DFT results

| compound | space group | system | method | remark | ΔEf [eV] |
|---|---|---|---|---|---|
| AlCuTi₂ | Pmmm, no. 47 | neutral antisite Al on the Cu sublattice (Al_Cu), 32-atom cell, from the pure elements | WC | doubtful: it includes the strain energy of another functional's geometry | -0.67 |
| silver bismuth sulfide | R3̄m, no. 166 | neutral Ag interstitial (Agᵢ), 28-atom cell, from the pure elements | PBE | doubtful: it includes the strain energy of another functional's geometry | 2.51 |
| Ge₂Si | P3m1, no. 156 | neutral Si vacancy (V_Si) (site 2 of 2), 24-atom cell, Ge-rich | LDA | doubtful: it includes the strain energy of another functional's geometry | 2.63 |
| Cu₂SrSb₂ | P4/nmm, no. 129 | neutral Sb vacancy (V_Sb) (5-fold site), 30-atom cell, from the pure elements | PET-MAD-S 1.6 (machine-learned potential) | - | 2.80 |
| ordered Sn₀.₂₅Ge₀.₇₅ | P3m1, no. 156 | neutral H at an interstitial site (Hᵢ), 36-atom cell, Ge-rich | PBEsol | - | 1.01 |
| Ga4PAsSb2 | P1 | neutral Ga-on-Sb antisite (site 1 of 2), 32-atom cell, from the pure elements | PBEsol | - | 0.93 |
| Ca3La3Pb2 | R-3m | neutral Ca-on-La antisite, 32-atom cell, from the pure elements | PET-OMat-S (machine-learned potential) | - | 0.16 |
| InAlSc₃YAs₆ | Pmm2, no. 25 | neutral As vacancy (V_As) (site 5 of 6), 24-atom cell, from the pure elements | PBEsol | - | 2.30 |
| CoNiSi4 | R-3m | neutral Co vacancy, 24-atom cell, from the pure elements | LDA | doubtful: it includes the strain energy of another functional's geometry | 3.13 |
| Al₅GaAs₆ | Pmm2, no. 25 | neutral Al vacancy (V_Al) (site 2 of 3), 24-atom cell, from the pure elements | SevenNet-l3i5 (machine-learned potential) | - | 2.56 |
| perovskite barium zirconium sulfide | Pnma, no. 62 | neutral Ba vacancy (V_Ba), 40-atom cell, from the pure elements | r2SCAN | - | 7.75 |
| Ti2HfCN2 | P3m1 | neutral B interstitial, 24-atom cell, from the pure elements | LDA | doubtful: it includes the strain energy of another functional's geometry | 2.52 |
| ordered Zr₀.₄Ti₀.₆ | Cm, no. 8 | neutral Zr vacancy (V_Zr) (next to 6 Ti and 6 Zr), 30-atom cell, Ti-rich | MACE-MPA-0 (machine-learned potential) | - | 2.00 |
| HfSnGe2O8 | C2 | neutral H interstitial, 24-atom cell, from the pure elements | MACE-MPA-0 (machine-learned potential) | - | 0.18 |
| ZnMgSi₂N₄ | Pc, no. 7 | neutral Si vacancy (V_Si) (site 2 of 2), 32-atom cell, from the pure elements | PBEsol+D3 | doubtful: it includes the strain energy of another functional's geometry | 11.99 |
| IrLiCs₂C₆N₆ | Fm3̄m, no. 225 | neutral antisite N on the C sublattice (N_C), 32-atom cell, from the pure elements | PBEsol | doubtful: the cell's symmetry or starting geometry may have kept it from a lower structure | 1.60 |